We ran DFT (PBEsol) on a neutral V_Mn center in melilite-type MnO₇Si₂Sr₂ (48-atom supercell, elemental reference states) and found that its formation energy E_f is 2.63 eV.
We ran DFT (PBEsol) on an As_Se center (site 3 of 3) in a sheet of In₄SSe₃ (1/12 substitution) and found that its net μ_spin per cell is 1 μB and its maximum spin magnetic moment on a single atom is 0.267 μB.
When a neutral V_Ba center in tetragonal BaCoFeP₂ in I4̄m2 (simulation box of 25 atoms) is calculated with PBEsol+DMFT, the largest long-lived d-shell local moment in the paramagnetic state is 0.155 μB and the largest instantaneous d-shell magnetic moment is 1.718 μB.
When a neutral Vac_V center in orthorhombic S₄SnV in Imma (simulation box of 36 atoms) is calculated with HISS, the net μ_spin per cell is 1.001 μB and the maximum spin magnetic moment on a single atom is 1.083 μB.
When Nb substituting for Hf in Hf4AlP in I422 (1 in 16) is calculated with DFT (PBEsol), the average DOS within approximately ±0.4 eV of the Fermi level is 0.477 states/eV per atom.
We ran PET-OMAD-S (machine-learned potential) on orthorhombic Ga₄IIn₄Te₇ in Imma (far configuration) and found that its pairwise interaction energy ΔE_int (positive = repulsive) is 0.235 eV.
When a K_Y center in AlB2-type B₂Y (1/8 substitution) is calculated with HSE06 hybrid DFT, the substitution energy is 5.76 eV.
We ran DFT (PBEsol) on Zr8Ga4B3C in R-3m and found that its volume per atom is 17.0 Å3/atom.
We ran PET-OMat-S (machine-learned potential) on HfPtCuIn in F-43m and found that its lowest q = 0 optical phonon frequency ν_opt (minus sign if imaginary) is 86.17 cm^-1.
When As substituting for Si (site 6 of 8) in Mo2Co2Ni3Si8 in R3m (1 in 24) is calculated with r2SCAN+SOC, the average DOS within approximately ±0.4 eV of the Fermi level is 0.439 states/eV per atom.
When trigonal As₃Ca₃Mg₆PSb₂ in P31m is calculated with evGW0@r2SCAN, the calculated bandgap is 2.08 eV.
We ran HSE06 hybrid DFT on a (101̄0)-oriented slab of Br₆NaRb₂Rh (ca. 13 Å thick, in the ordered crystal's own setting, outermost Rb sites occupied by K) and found that its calculated bandgap is 3.21 eV.